DFT results

MACE-MPA-0 (machine-learned potential) run on ordered In0.2Al0.8P0.8As0.2 (Imm2) finished: bulk modulus B0 = 87 GPa